Simulation summary

compound  system  method  remark  NQCC C_Q for ¹⁷O [MHz]  quadrupolar asymmetry parameter η_Q
In-Zn-O in the amorphous phase (In:Zn at. ratio 1:5)  O atom (neighbours Zn at 1.88 Å (which has 3 O), Zn at 1.90 Å (4 O), Zn at 1.92 Å (4 O); 3.35 Å from the defect) at an O vacancy (charge 0; the missing O was bonded to 4 Zn; nearest metals Zn at 1.6 Å, Zn at 1.7 Å, Zn at 1.8 Å, Zn at 2.0 Å and Zn at 3.4 Å)  r²SCAN  such values missed their lab check; a learned potential made the glass  4.17  0.22